## La2AgSi3 in Imm2
r²SCAN results
interband part of Im ε(ω) at a photon energy of 0.5 eV: 29
interband part of Im ε(ω) at a photon energy of 0.75 eV: 32
interband part of Im ε(ω) at a photon energy of 1 eV: 22
interband part of Im ε(ω) at a photon energy of 1.25 eV: 27
interband part of Im ε(ω) at a photon energy of 1.5 eV: 21
interband part of Im ε(ω) at a photon energy of 2 eV: 17

## LaCuIn in P6̄2m, #189
r²SCAN results
interband part of Im ε(ω) at a photon energy of 0.5 eV: 54
interband part of Im ε(ω) at a photon energy of 0.75 eV: 40
interband part of Im ε(ω) at a photon energy of 1 eV: 41
interband part of Im ε(ω) at a photon energy of 1.25 eV: 39
interband part of Im ε(ω) at a photon energy of 1.5 eV: 27
interband part of Im ε(ω) at a photon energy of 2 eV: 25

## Hf₆AlSn₂ in P6̄2m, #189
r²SCAN results
interband part of Im ε(ω) at a photon energy of 0.5 eV: 37
interband part of Im ε(ω) at a photon energy of 0.75 eV: 28
interband part of Im ε(ω) at a photon energy of 1 eV: 20
interband part of Im ε(ω) at a photon energy of 1.25 eV: 24
interband part of Im ε(ω) at a photon energy of 1.5 eV: 26
interband part of Im ε(ω) at a photon energy of 2 eV: 24

## La₅ScZn₆ in Immm, #71
r²SCAN results
interband part of Im ε(ω) at a photon energy of 0.5 eV: 73
interband part of Im ε(ω) at a photon energy of 0.75 eV: 37
interband part of Im ε(ω) at a photon energy of 1 eV: 31
interband part of Im ε(ω) at a photon energy of 1.25 eV: 30
interband part of Im ε(ω) at a photon energy of 1.5 eV: 27
interband part of Im ε(ω) at a photon energy of 2 eV: 22

## Mo₂Ru₅SiB₂ in P4/mbm, #127
r²SCAN results
interband part of Im ε(ω) at a photon energy of 3 eV: 24
interband part of Im ε(ω) at a photon energy of 5 eV: 13

## ScPt6Sb in P4/mmm
r²SCAN results
interband part of Im ε(ω) at a photon energy of 3 eV: 21
interband part of Im ε(ω) at a photon energy of 5 eV: 9.0

## AgCu₂AlSe₄ in I4̄2m, #121
r²SCAN results
interband part of Im ε(ω) at a photon energy of 0.5 eV: 39
interband part of Im ε(ω) at a photon energy of 0.75 eV: 22
interband part of Im ε(ω) at a photon energy of 1 eV: 8.8
interband part of Im ε(ω) at a photon energy of 1.25 eV: 4.2
interband part of Im ε(ω) at a photon energy of 1.5 eV: 1.7
interband part of Im ε(ω) at a photon energy of 2 eV: 0.65

## Co2RhSe6 in C2/m
r²SCAN results
interband part of Im ε(ω) at a photon energy of 3 eV: 17
interband part of Im ε(ω) at a photon energy of 5 eV: 6.5

## EuCuAs in P6₃/mmc, #194
r²SCAN results
interband part of Im ε(ω) at a photon energy of 0.5 eV: 22
interband part of Im ε(ω) at a photon energy of 0.75 eV: 11
interband part of Im ε(ω) at a photon energy of 1 eV: 6.7
interband part of Im ε(ω) at a photon energy of 1.25 eV: 3.1
interband part of Im ε(ω) at a photon energy of 1.5 eV: 2.6
interband part of Im ε(ω) at a photon energy of 2 eV: 11

## Sc2C in Fd-3m
r²SCAN results
interband part of Im ε(ω) at a photon energy of 3 eV: 4.9
interband part of Im ε(ω) at a photon energy of 5 eV: 8.4

## Pd₈In₂Bi in C2/m, #12
r²SCAN results
interband part of Im ε(ω) at a photon energy of 0.5 eV: 75
interband part of Im ε(ω) at a photon energy of 0.75 eV: 39
interband part of Im ε(ω) at a photon energy of 1 eV: 27
interband part of Im ε(ω) at a photon energy of 1.25 eV: 22
interband part of Im ε(ω) at a photon energy of 1.5 eV: 20
interband part of Im ε(ω) at a photon energy of 2 eV: 15

## Y₃Te₂Se in C2/m, #12
r2SCAN+rVV10 results
interband part of Im ε(ω) at a photon energy of 3 eV: 2.5
interband part of Im ε(ω) at a photon energy of 5 eV: 7.8

## Zr₃NbZn₂ in P4/mmm, #123
r²SCAN results
interband part of Im ε(ω) at a photon energy of 0.5 eV: 57
interband part of Im ε(ω) at a photon energy of 0.75 eV: 38
interband part of Im ε(ω) at a photon energy of 1 eV: 34
interband part of Im ε(ω) at a photon energy of 1.25 eV: 28
interband part of Im ε(ω) at a photon energy of 1.5 eV: 24
interband part of Im ε(ω) at a photon energy of 2 eV: 19

## Sc2RuAg in P4/mmm
r²SCAN results
interband part of Im ε(ω) at a photon energy of 0.5 eV: 53
interband part of Im ε(ω) at a photon energy of 0.75 eV: 26
interband part of Im ε(ω) at a photon energy of 1 eV: 22
interband part of Im ε(ω) at a photon energy of 1.25 eV: 20
interband part of Im ε(ω) at a photon energy of 1.5 eV: 18
interband part of Im ε(ω) at a photon energy of 2 eV: 13

## Sr₄Pt₃Ag in Pmm2, #25
r²SCAN results
interband part of Im ε(ω) at a photon energy of 0.5 eV: 11
interband part of Im ε(ω) at a photon energy of 0.75 eV: 8.3
interband part of Im ε(ω) at a photon energy of 1 eV: 13
interband part of Im ε(ω) at a photon energy of 1.25 eV: 17
interband part of Im ε(ω) at a photon energy of 1.5 eV: 15
interband part of Im ε(ω) at a photon energy of 2 eV: 13

## Ce₂PaO₆ in Immm, #71
r²SCAN results
interband part of Im ε(ω) at a photon energy of 3 eV: 0.19
interband part of Im ε(ω) at a photon energy of 5 eV: 4.3

## Zr₃Ru in Cmcm, #63
r²SCAN results
interband part of Im ε(ω) at a photon energy of 0.5 eV: 105
interband part of Im ε(ω) at a photon energy of 0.75 eV: 63
interband part of Im ε(ω) at a photon energy of 1 eV: 38
interband part of Im ε(ω) at a photon energy of 1.25 eV: 29
interband part of Im ε(ω) at a photon energy of 1.5 eV: 28
interband part of Im ε(ω) at a photon energy of 2 eV: 22

## BaSr₂Zn₉ in R3̄m, #166
r²SCAN results
interband part of Im ε(ω) at a photon energy of 3 eV: 8.5
interband part of Im ε(ω) at a photon energy of 5 eV: 3.8

## LaAu₂Ga₂ in I4/mmm, #139
r²SCAN results
interband part of Im ε(ω) at a photon energy of 3 eV: 6.8
interband part of Im ε(ω) at a photon energy of 5 eV: 8.7

## Ca₂Ni₂Si in Fdd2, #43
r²SCAN results
interband part of Im ε(ω) at a photon energy of 3 eV: 7.9
interband part of Im ε(ω) at a photon energy of 5 eV: 5.0

## MgTiZnIn in Pmmm, #47
r²SCAN results
interband part of Im ε(ω) at a photon energy of 0.5 eV: 33
interband part of Im ε(ω) at a photon energy of 0.75 eV: 31
interband part of Im ε(ω) at a photon energy of 1 eV: 29
interband part of Im ε(ω) at a photon energy of 1.25 eV: 26
interband part of Im ε(ω) at a photon energy of 1.5 eV: 24
interband part of Im ε(ω) at a photon energy of 2 eV: 22

## AgZnGa₂ in P4/mmm, #123
r²SCAN results
interband part of Im ε(ω) at a photon energy of 3 eV: 7.9
interband part of Im ε(ω) at a photon energy of 5 eV: 2.3

## Cu₂ZnInSe₄ in I4̄2m, #121
r²SCAN results
interband part of Im ε(ω) at a photon energy of 0.5 eV: 15
interband part of Im ε(ω) at a photon energy of 0.75 eV: 9.0
interband part of Im ε(ω) at a photon energy of 1 eV: 3.9
interband part of Im ε(ω) at a photon energy of 1.25 eV: 0.85
interband part of Im ε(ω) at a photon energy of 1.5 eV: 0.25
interband part of Im ε(ω) at a photon energy of 2 eV: 0.67

## ZrCo₃Al₂ in P4/mmm, #123
r²SCAN results
interband part of Im ε(ω) at a photon energy of 0.5 eV: 47
interband part of Im ε(ω) at a photon energy of 0.75 eV: 30
interband part of Im ε(ω) at a photon energy of 1 eV: 23
interband part of Im ε(ω) at a photon energy of 1.25 eV: 24
interband part of Im ε(ω) at a photon energy of 1.5 eV: 23
interband part of Im ε(ω) at a photon energy of 2 eV: 20